When Cu6 Ga1 Pt1 [P-6m2] is calculated with PET-OMat-S (machine-learned potential), the minimum optical phonon frequency ω_min at the Γ point (imaginary modes negative) is 80.65 cm⁻¹.